{"formula": "chalcostibite CuSbS2", "sg": "Pnma", "case": "-1.5% biaxial strain in the (001) plane, other dimensions held", "xc": "HSE06 hybrid DFT", "calculated E_g (direct) [eV]": 1.777, "lab value": "unstrained CuSbS2 (Pnma): smallest direct gap = 1.6 eV (300 K, optical absorption)"}